Computed values

* Ge₄TeS₃ in Pm3̄m, cubic: RPBE (remark: doubtful: the cell and its end members may not have kept one structure) energy of mixing from GeS and GeTe in the Fm-3m structure 81.64 meV/atom